Bi<sub>4</sub>Al<sub>3</sub>In (Cm, No. 8); PET-OMAD-S (machine-learned potential); bulk elastic modulus: 36 GPa
Pd<sub>2</sub>LaEuSb<sub>2</sub> (P-3m1, No. 164); PBEsol; bulk elastic modulus: 75 GPa
Ti<sub>7</sub>Sc (P-6m2, No. 187); PBEsol; bulk elastic modulus: 108 GPa
Sb<sub>2</sub>OSe<sub>2</sub> (C2/m, No. 12); MACE-MPA-0+D3(BJ) (machine-learned potential); bulk elastic modulus: 26 GPa
Co5Al4Ge (P4/mmm); MACE-MPA-0 (machine-learned potential); bulk elastic modulus: 192 GPa
TlAgCsFrCl<sub>6</sub> (F-43m, No. 216); PBEsol+SOC; bulk elastic modulus: 33 GPa
Rb<sub>2</sub>PoCl<sub>6</sub> (Fm-3m, No. 225); PET-MAD-S 1.6 (machine-learned potential); bulk elastic modulus: 15 GPa
Sr4ZnIn (P4/mmm); PET-MAD-S 1.6 (machine-learned potential); bulk elastic modulus: 18 GPa